Simulation summary

Crystal, Symmetry, Theory, Density ρ [g/cc], Energy relative to competing phases [meV per atom], Atomization energy per atom [eV atom⁻¹]
Sr3Sb2Te2S4, R-3m, r2SCAN+rVV10, 4.69, 35, 4.03